Calculated properties

At the r2SCAN+rVV10 level, a 5-layer stack of BN in Ab Ca Ab Ca Ac stacking (sites lettered from the bottom, anions in capitals) (remark: not checked against measurements) shows a V_5 − V_4 (mean electrostatic potential at each layer's atoms, layers numbered from the bottom) of -27.0 mV and an areal density of electrons transferred upward from layer 4 to layer 5 of 0.14 ×10¹² cm⁻².
At the r2SCAN+rVV10 level, a 5-layer stack of WS2 in AbA BcB CbC BcB CaC stacking (sites lettered from the bottom, anions in capitals) (remark: not checked against measurements) shows a V_5 − V_4 (mean electrostatic potential at each layer's atoms, layers numbered from the bottom) of -60.8 mV and an areal density of electrons transferred upward from layer 4 to layer 5 of 1.72 ×10¹² cm⁻².
At the r2SCAN+rVV10 level, a 5-layer stack of MoS2 in AbA BcB CaC AcA CaC stacking (sites lettered from the bottom, anions in capitals) (remark: not checked against measurements) shows a V_5 − V_4 (mean electrostatic potential at each layer's atoms, layers numbered from the bottom) of -7.5 mV and an areal density of electrons transferred upward from layer 4 to layer 5 of 0.07 ×10¹² cm⁻².
According to r2SCAN+rVV10, 5-ML WSe2 with AbA/CaC/AcA/CbC/BcB interlayer registry (sites lettered from the bottom, anions in capitals) (remark: not checked against measurements) has a V_5 − V_4 (mean electrostatic potential at each layer's atoms, layers numbered from the bottom) of -7.9 mV and an areal density of electrons transferred upward from layer 4 to layer 5 of 0.08 ×10¹² cm⁻².